Simulation summary

- CaAl3Ge (No. 1), neutral missing Al atom (site 2 of 3), 25-atom supercell: HSE06 density of states within about 0.4 eV of the Fermi energy 0.341 states/eV per atom
- Pd12In3Sb (No. 123): r2SCAN density of states within about 0.4 eV of the Fermi energy 0.594 states/eV per atom